1. F-43m phase of BP with C-for-B substitution at 6.25% of the B positions (doping level 2.7×10²¹ cm⁻³), periodic array of neutral dopants, at the undoped r2SCAN lattice, no spin-orbit coupling: TASK on r²SCAN geometries (remark: the same calculation in HSE06 missed its lab check) calculated band gap change of the undoped host at the same electron concentration in a jellium background -0.038 eV, optical effective mass m*_opt of the dopant-free host with as many extra electrons and a uniform neutralizing background 0.416 m₀, bare plasma energy of the jellium-doped host at the same electron density 2.98 eV
2. F-43m phase of BP with Ge-for-P substitution at 6.25% of the P positions (doping level 2.7×10²¹ cm⁻³), periodic array of neutral dopants, at the undoped r2SCAN lattice, no spin-orbit coupling: TASK on r²SCAN geometries (remark: the same calculation in HSE06 missed its lab check) calculated band-gap change ΔE_g for jellium hole doping of the pure host to the same carrier concentration 0.040 eV, m*_h,opt of the undoped host at matched carrier density with jellium compensation 0.404 m₀, unscreened free-carrier plasma energy of the dopant-free host under p-type jellium doping to the same carrier concentration 3.02 eV
3. heavily doped CdTe (F-43m) with 6.25% substitution of Cd by Al ([Al] = 9.0×10²⁰ cm⁻³), periodic array of neutral dopants, at the undoped r2SCAN+rVV10 lattice, no spin-orbit coupling: r2SCAN (remark: the same calculation in HSE06 missed its lab check) calculated band gap change of the undoped host at the same electron concentration in a jellium background -0.020 eV
4. ZnO in the P63mc structure containing 5.9×10²⁰ vanadium impurities per cubic centimeter on 1.39% of the zinc lattice positions, periodic array of neutral dopants, at the undoped r2SCAN lattice, no spin-orbit coupling: TASK on r²SCAN geometries (remark: the same calculation in HSE06 missed its lab check) calculated band gap change of the undoped host at the same electron concentration in a jellium background -0.029 eV, shift of the absorption edge to higher energy in the dopant-free host with the same number of extra electrons in jellium 0.857 eV, optical effective mass m*_opt of the dopant-free host with as many extra electrons and a uniform neutralizing background 0.397 m₀, bare plasma energy of the jellium-doped host at the same electron density 1.43 eV
5. heavily doped AlSb (F-43m) with 1.56% substitution of Sb by Ge ([Ge] = 2.7×10²⁰ cm⁻³), periodic array of neutral dopants, at the undoped r2SCAN+rVV10 lattice, no spin-orbit coupling: TASK on r²SCAN geometries (remark: the same calculation in HSE06 missed its lab check) calculated band-gap change ΔE_g for jellium hole doping of the pure host to the same carrier concentration 0.010 eV, m*_h,opt of the undoped host at matched carrier density with jellium compensation 0.395 m₀, unscreened free-carrier plasma energy of the dopant-free host under p-type jellium doping to the same carrier concentration 0.967 eV
6. Cd-doped InAlP2 (P-4m2, 1.4×10²¹ cm⁻³, 12.5% of In sites substituted), ordered alloy, periodic array of neutral dopants, at the undoped r2SCAN lattice, no spin-orbit coupling: r2SCAN (remark: the same calculation in HSE06 missed its lab check) calculated band-gap change ΔE_g for jellium hole doping of the pure host to the same carrier concentration 0.054 eV, m*_h,opt of the undoped host at matched carrier density with jellium compensation 0.702 m₀, unscreened free-carrier plasma energy of the dopant-free host under p-type jellium doping to the same carrier concentration 1.63 eV
7. heavily doped BAs (F-43m) with 1.56% substitution of As by Ge ([Ge] = 5.7×10²⁰ cm⁻³), periodic array of neutral dopants, at the undoped r2SCAN lattice, no spin-orbit coupling: HSE06 on r²SCAN geometries (remark: this method missed its lab check) calculated band-gap change ΔE_g for jellium hole doping of the pure host to the same carrier concentration -0.012 eV, m*_h,opt of the undoped host at matched carrier density with jellium compensation 0.331 m₀, unscreened free-carrier plasma energy of the dopant-free host under p-type jellium doping to the same carrier concentration 1.54 eV